DFT results

crystal & symmetry & case & theory & remark & result \\
\hline
Sc2InAlN4 & Pmm2 & neutral Al-on-In antisite, 32-atom cell, from the pure elements & PBEsol & - & E_form -3.05 eV \\
SnGeSe2 & P21/m & sheet, 1 layer & LDA & doubtful & ionisation energy 4.56 eV \\
BaPb3S2O10 & Cm & - & PBEsol & doubtful: it includes the strain energy of another functional's geometry & E_f -1.74 eV atom⁻¹ \\
Mg3ZnTe4 & P-43m & - & GLLB-SC & doubtful & electron effective mass 0.24 mₑ \\